Calculated properties

Calculations on CaMgLaPt2 [F222] with vdW-DF-C09 yield a density of states within about 0.4 eV of the Fermi energy of 0.548 states/eV per atom.
With rVV10, we obtain for a Be-on-Ga substitution in hexagonal GaTe [P6$_3$/mmc] (with 6.25% beryllium) a density of states within about 0.4 eV of the Fermi energy of 0.106 states/eV per atom.
Calculations on a Br-on-S substitution (next to 3 Ba and 3 Y) in BaY$_2$S$_3$ [P$\bar{3}$m1] (with 16.7% bromine) with r2SCAN yield a density of states within about 0.4 eV of the Fermi energy of 0.434 states/eV per atom.
Calculations on a Br-on-O substitution in Ba$_2$ScIrO$_6$ [Fm$\bar{3}$m] (substitution level 1/18) with PBEsol yield a density of states within about 0.4 eV of the Fermi energy of 0.433 states/eV per atom.
Calculations on Nb2MoCu [P4/mmm] with r2SCAN+SOC yield a density of states within about 0.4 eV of the Fermi energy of 0.734 states/eV per atom.
Calculations on an Ir-on-Pd substitution in SrPdPO$_5$ [C2/c] (substitution level 1/4) with r2SCAN-L (remark: doubtful: a missing or small moment may come from starting with too little spin, or none) yield a density of states within about 0.4 eV of the Fermi energy of 0.139 states/eV per atom, a net spin magnetic moment per cell of 0.000 Bohr magnetons and a largest local magnetic moment (spin contribution) of 0.000 Bohr magnetons.
Calculations on a Rh-on-Co substitution (next to 9 Co and 3 Fe) in Fe$_2$Co$_3$Ni$_2$ [R3m] (with 16.7% rhodium) with PBEsol yield a density of states within about 0.4 eV of the Fermi energy of 1.258 states/eV per atom, a spin polarization ratio near the Fermi energy of -35.48 %, a net spin magnetic moment per cell of 20.04 Bohr magnetons and a largest local magnetic moment (spin contribution) of 2.538 Bohr magnetons.
Calculations on Ti$_2$IrRhCo$_2$Al$_2$ [P$\bar{4}$m2] with SOGGA yield a density of states within about 0.4 eV of the Fermi energy of 0.566 states/eV per atom, a spin polarization ratio near the Fermi energy of 32.78 % and a largest local magnetic moment (spin contribution) of 0.915 Bohr magnetons.
With r2SCAN, we obtain for a two-dimensional (2D) nanosheet of W$_2$SnTe$_3$SSe$_2$ (remark: doubtful) a density of states within about 0.4 eV of the Fermi energy of 0.317 states/eV per atom and a ΔE$_{mix}$ vs. isostructural 2D W$_2$SnS$_4$Se$_2$ and 2D W$_2$SnTe$_4$Se$_2$ of 26.93 meV/atom.
With rev-vdW-DF2, we obtain for a C-on-N substitution in BaPdN [P4$_2$/mmc] (substitution level 1/8) a density of states within about 0.4 eV of the Fermi energy of 0.421 states/eV per atom.
With BEEF-vdW, we obtain for MnFe$_3$Si$_4$ [R3] a density of states within about 0.4 eV of the Fermi energy of 0.814 states/eV per atom, a spin polarization ratio near the Fermi energy of -11.94 % and a largest local magnetic moment (spin contribution) of 0.611 Bohr magnetons.
With r2SCAN+SOC, we obtain for a Ta-on-Nb substitution (site 1 of 2) in Nb$_2$WMo$_4$ [R3m] (substitution level 1/8) a density of states within about 0.4 eV of the Fermi energy of 0.477 states/eV per atom.
With r2SCAN, we obtain for neutral H at an interstitial site in Ru$_2$PtNiAl$_4$ [R$\bar{3}$m] (calculated in a cell of 32 atoms) a density of states within about 0.4 eV of the Fermi energy of 0.360 states/eV per atom.
Calculations on ordered CoSi$_{0.5}$Ge$_{0.5}$ [Cm] with r2SCAN yield a density of states within about 0.4 eV of the Fermi energy of 0.570 states/eV per atom and an energy of mixing ΔE$_{mix}$ (reference states: CoGe and CoSi, both in space group C2/m) of 20.93 meV/atom.
Calculations on a Sn-on-Zr substitution in Hf$_3$Zr$_2$C$_2$N$_3$ [C2/m] (substitution level 1/6) with r2SCAN yield a density of states within about 0.4 eV of the Fermi energy of 0.231 states/eV per atom.
Calculations on a neutral Rh vacancy defect (6-fold site) in AgRh$_5$Se$_8$ [I$\bar{4}$m2] (calculated in a cell of 28 atoms) with r2SCAN yield a density of states within about 0.4 eV of the Fermi energy of 0.519 states/eV per atom.
Calculations on a Ta-on-Mo substitution in Ti$_6$MoFe [I4/mmm] (substitution level 1/4) with HSE06 yield a density of states within about 0.4 eV of the Fermi energy of 0.948 states/eV per atom.
With GFN1-xTB (tight binding), we obtain for TaW$_3$SSe$_7$ [Cm] (remark: doubtful: a reported test of magnetic order or of stability may not show what is said of it) a density of states within about 0.4 eV of the Fermi energy of 0.340 states/eV per atom.
With HSE06, we obtain for a neutral Au vacancy (next to 6 Au and 6 Pt) in Pt4Au5 [I4/mmm] (27-atom cell) a density of states within about 0.4 eV of the Fermi energy of 0.587 states/eV per atom.
With LDA, we obtain for a S-on-As substitution (next to 3 Sb) in BiSbAs$_2$ [R3m] (substitution level 1/14) a density of states within about 0.4 eV of the Fermi energy of 0.286 states/eV per atom.
Calculations on Zn$_2$GaMg [P$\bar{1}$] with LDA yield a density of states within about 0.4 eV of the Fermi energy of 0.316 states/eV per atom.
With PBEsol, we obtain for an As-on-Al substitution in MoSi2-type Au$_2$Al (substitution level 1/9) a density of states within about 0.4 eV of the Fermi energy of 0.258 states/eV per atom.
Calculations on a neutral Al vacancy defect (site 2 of 3) in Rh$_4$PtAl$_5$ [P4/mmm] (calculated in a cell of 40 atoms) with PBEsol yield a density of states within about 0.4 eV of the Fermi energy of 0.306 states/eV per atom.
Calculations on TiMoCN [P63mc] with v2-sregTM yield a density of states within about 0.4 eV of the Fermi energy of 0.550 states/eV per atom, a spin polarization ratio near the Fermi energy of 1.67 % and a largest local magnetic moment (spin contribution) of 0.503 Bohr magnetons.
Calculations on an O-on-C substitution (site 3 of 3) in Zr$_2$Ta$_3$C$_5$ [R$\bar{3}$m] (with 20% oxygen) with HSE12s yield a density of states within about 0.4 eV of the Fermi energy of 0.324 states/eV per atom.
Calculations on a neutral Ag-on-Hf antisite defect in HfAgZn [P$\bar{6}$2m] (calculated in a cell of 27 atoms) with HSEsol yield a density of states within about 0.4 eV of the Fermi energy of 0.493 states/eV per atom.
With HSE06+D3(BJ), we obtain for Ti$_3$S$_4$Te$_2$ [C2/m] a density of states within about 0.4 eV of the Fermi energy of 0.220 states/eV per atom.
Calculations on Si substituting for C (next to 3 Nb and 3 Ta) in Hf2Ta3Nb2C7 [R-3m] (14.3% Si) with HLE17 yield a density of states within about 0.4 eV of the Fermi energy of 0.453 states/eV per atom.
With SOGGA, we obtain for Ca$_2$RhPt$_3$ [R$\bar{3}$m] a density of states within about 0.4 eV of the Fermi energy of 0.543 states/eV per atom.
With SCAN, we obtain for V4Pt5Pd [P4/mmm] a density of states within about 0.4 eV of the Fermi energy of 0.710 states/eV per atom.
Calculations on ReMo3S4Se4 [Imm2] with LDA yield a density of states within about 0.4 eV of the Fermi energy of 0.241 states/eV per atom.
Calculations on Hf substituting for Zr in ZrTiMo2C4 [P-1] (1 in 4) with PBEsol yield a density of states within about 0.4 eV of the Fermi energy of 0.336 states/eV per atom.